Simulation summary

According to PBE+D3(BJ), Se [Pm-3m] has a mass per unit volume of 6.047 g cm⁻³, an avg. NN distance rNN of 2.789 Å, a unit-cell parameter a of 2.789 Å and a minimum pair distance r_min around Se sites of 2.789 Å. Experiment gives Se (hexagonal (metallic), P3121) a density of 4.79 g/cm³.
At the GGA-PBEsol level, ZnSe ((001) plane strained biaxially by +3.6%) shows a mass per unit volume of 5.217 g cm⁻³, an avg. NN distance rNN of 2.465 Å, a shortest Se nearest-neighbour distance of 2.465 Å, a longest center-to-vertex distance in the Se coordination polyhedron of 2.465 Å and a (001) out-of-plane strain of -4.455 %. Measurements on unstrained ZnSe (zincblende, F-43m) find a density of 5.261 g/cm³.
According to r²SCAN, PbGa₂H₂ [P-3m1] has a mass per unit volume of 7.353 g cm⁻³, a unit-cell parameter a of 4.382 Å and a ⟨d⟩ from the Pb site to its 6 NNs of 2.574 Å.
At the GGA-PBE level, ordered Sn₀.₂₅Ge₀.₇₅O₂ [P3m1] shows a mass per unit volume of 2.776 g cm⁻³, an avg. NN distance rNN of 1.747 Å, a unit-cell parameter a of 5.790 Å, a lattice constant c of 9.573 Å and a ⟨d⟩ from the Ge site to its 4 NNs of 1.740 Å.